Ti6GaN [R-3, no. 148]
functional: GGA-PBEsol
ΔE_f: -0.7 eV/atom

CrCo3 [Pmmm, no. 47]
functional: r²SCAN
remark: doubtful
ΔE_f: 0.2 eV/atom

Mn3Fe9NiPt2 [Cm, no. 8]
functional: HSE
remark: doubtful: it includes the strain energy of another functional's geometry
ΔE_f: 0.2 eV/atom

Cs4Ag2AsSb [Amm2, no. 38]
functional: vdW-DF-cx
remark: doubtful: it includes the strain energy of another functional's geometry
ΔE_f: -0.4 eV/atom

Sc4In2GaN7 [I4mm, no. 107]
functional: vdW-DF2
remark: doubtful: it includes the strain energy of another functional's geometry
ΔE_f: -1.1 eV/atom

ZrVCu2Ge4 [P4mm]
functional: r²SCAN
ΔE_f: -0.3 eV/atom

Ni3Co2 [Cmmm, no. 65]
functional: HSE
ΔE_f: -0.1 eV/atom

CoNi [Pm-3m, no. 221]
functional: MS1
ΔE_f: 0.0 eV/atom

delta-WN
functional: MACE-MPA-0 (machine-learned potential)
ΔE_f: -0.3 eV/atom
experiment: formation enthalpy = -24.5 kJ/mol (δ, WC-type, 298 K)

Na2O [P63/mmc, no. 194]
functional: r²SCAN+rVV10
remark: doubtful: it includes the strain energy of another functional's geometry
ΔE_f: -1.2 eV/atom
experiment: Na2O (Fm-3m): formation enthalpy = -414.22 kJ/mol (298.15 K)

MoZrSe3Te [Pm, no. 6]
functional: rev-vdW-DF2
ΔE_f: -0.7 eV/atom

Sr2GeO4 [I4/mmm, no. 139]
functional: RPA@r²SCAN
ΔE_f: -2.7 eV/atom